Simulation summary

With LDA, we obtain for tetragonal SrLi₂GeS₄ [I4̄2m] a minimum optical phonon frequency ω_min at the Γ point (imaginary modes negative) of 105.7 1/cm, a relative permittivity εr (electronic contribution, averaged over directions) of 5.329 and a directionally averaged long-wavelength refractive index of 2.308.
Calculations on cubic Ru₂NbTi [Fm3̄m] with PBEsol yield a minimum optical phonon frequency ω_min at the Γ point (imaginary modes negative) of 177.7 1/cm.
Calculations on orthorhombic Cd₂SbTaAs₄ [Pmm2] with r2SCAN yield a minimum optical phonon frequency ω_min at the Γ point (imaginary modes negative) of 30.43 1/cm.
Calculations on tetragonal Co₂IrTa [P4/mmm] ([110], [001] shear strain component = +3.38%) with PBE yield a minimum optical phonon frequency ω_min at the Γ point (imaginary modes negative) of 121.1 1/cm.
With PBEsol, we obtain for GeSiO4 [P2] (-0.5% uniaxial strain along [001]) a minimum optical phonon frequency ω_min at the Γ point (imaginary modes negative) of 62.24 1/cm, a relative permittivity εr (electronic contribution, averaged over directions) of 2.821 and a directionally averaged long-wavelength refractive index of 1.679.
Calculations on tetragonal SnPbLa₂Se₆ [I4/m] with MACE-MPA-0 (machine-learned potential) yield a minimum optical phonon frequency ω_min at the Γ point (imaginary modes negative) of -96.06 1/cm.
With LDA, we obtain for monoclinic InSe [C2/m] a minimum optical phonon frequency ω_min at the Γ point (imaginary modes negative) of 48.90 1/cm.
With LDA, we obtain for orthorhombic TiSiTe₂ [Pmm2] a minimum optical phonon frequency ω_min at the Γ point (imaginary modes negative) of -25.96 1/cm.
Calculations on tetragonal ordered Ga₀.₅Al₀.₅Sb [P4̄m2] (+3% axial strain along [110] at fixed cross-section) with LDA yield a minimum optical phonon frequency ω_min at the Γ point (imaginary modes negative) of 60.28 1/cm.
Calculations on a 2D sheet of Sb₂SeTe₂ with PBEsol yield a minimum optical phonon frequency ω_min at the Γ point (imaginary modes negative) of 50.53 1/cm.
With PBEsol, we obtain for trigonal SiSe₂ [P3₁21] a minimum optical phonon frequency ω_min at the Γ point (imaginary modes negative) of 32.79 1/cm.
With PBE, we obtain for K2PtBr4 [P4/mmm] a minimum optical phonon frequency ω_min at the Γ point (imaginary modes negative) of 42.77 1/cm.
Calculations on ScGa2AlSe6 [R3] with MACE-MPA-0 (machine-learned potential) yield a minimum optical phonon frequency ω_min at the Γ point (imaginary modes negative) of 24.12 1/cm.
Calculations on monoclinic HgZn₂S₂Se [Cm] with Stillinger-Weber (force field) yield a minimum optical phonon frequency ω_min at the Γ point (imaginary modes negative) of 77.68 1/cm.
Calculations on WMoSe4 [P-6m2] (+1% biaxial strain in the (0001) plane) with PBE+D3(BJ) yield a minimum optical phonon frequency ω_min at the Γ point (imaginary modes negative) of 27.64 1/cm.
With PBEsol, we obtain for rhombohedral ordered Ge₀.₂₅Si₀.₇₅ [R3m] ((0001)-plane biaxial strain: +1.5%, cell clamped out of plane) a minimum optical phonon frequency ω_min at the Γ point (imaginary modes negative) of 91.72 1/cm.
Calculations on cubic ordered Ge₀.₁₂₅Si₀.₈₇₅ [P4̄3m] (-1% [111] uniaxial strain) with MACE-MPA-0 (machine-learned potential) yield a minimum optical phonon frequency ω_min at the Γ point (imaginary modes negative) of 128.8 1/cm.
Calculations on cubic Sc₃HfN₄ [Pm3̄m] with PET-OMAD-S (machine-learned potential) yield a minimum optical phonon frequency ω_min at the Γ point (imaginary modes negative) of 198.4 1/cm.
Calculations on HfWO4 [P4/mmm] with PET-MAD-S 1.6 (machine-learned potential) yield a minimum optical phonon frequency ω_min at the Γ point (imaginary modes negative) of -89.94 1/cm.
With PET-MAD-S 1.6 (machine-learned potential), we obtain for orthorhombic WHfO₅ [Pmn2₁] a minimum optical phonon frequency ω_min at the Γ point (imaginary modes negative) of -50.53 1/cm.
Calculations on hexagonal BN [P6̄m2] with rev-vdW-DF2 yield a minimum optical phonon frequency ω_min at the Γ point (imaginary modes negative) of 48.89 1/cm.
With r2SCAN, we obtain for monoclinic TiNi [P2₁/m] (biaxially strained by -1.5% in the (010) plane) a minimum optical phonon frequency ω_min at the Γ point (imaginary modes negative) of 159.2 1/cm.
With PBE, we obtain for ZnSiO3 [C2/m] (+2% uniaxial strain along [010]) a minimum optical phonon frequency ω_min at the Γ point (imaginary modes negative) of 90.39 1/cm.
With MACE-MPA-0 (machine-learned potential), we obtain for Pt3Fe2Ni [Pmm2] a minimum optical phonon frequency ω_min at the Γ point (imaginary modes negative) of 55.33 1/cm.
Calculations on tetragonal ordered Ga₀.₇₅Al₀.₂₅As [P4̄m2] with PBE yield a minimum optical phonon frequency ω_min at the Γ point (imaginary modes negative) of 65.98 1/cm.
With MACE-MPA-0 (machine-learned potential), we obtain for AsTaSe4 [Cmmm] a minimum optical phonon frequency ω_min at the Γ point (imaginary modes negative) of -74.01 1/cm.
With LDA, we obtain for a 2D sheet of NiBr₂ (at the lattice parameters of NiCl₂) a minimum optical phonon frequency ω_min at the Γ point (imaginary modes negative) of 116.0 1/cm.
Calculations on trigonal ordered In₀.₅Ga₀.₅N [P3m1] ((101̄0)-plane biaxial strain: +1.5%, cell clamped out of plane) with GFN1-xTB (tight binding) yield a minimum optical phonon frequency ω_min at the Γ point (imaginary modes negative) of 80.42 1/cm.
With PET-MAD-S 1.6 (machine-learned potential), we obtain for Cu2TiWO6 [R-3] a minimum optical phonon frequency ω_min at the Γ point (imaginary modes negative) of -99.71 1/cm.
With SevenNet-l3i5 (machine-learned potential), we obtain for rhombohedral FeBi₂ScO₆ [R3] a minimum optical phonon frequency ω_min at the Γ point (imaginary modes negative) of 79.28 1/cm.
With MACE-MPA-0 (machine-learned potential), we obtain for CuPt-ordered In₀.₅Ga₀.₅Sb (at 2 GPa) a minimum optical phonon frequency ω_min at the Γ point (imaginary modes negative) of 36.57 1/cm.
Calculations on PdPtGe2 [Pmc21] with MACE-MPA-0 (machine-learned potential) yield a minimum optical phonon frequency ω_min at the Γ point (imaginary modes negative) of 54.16 1/cm.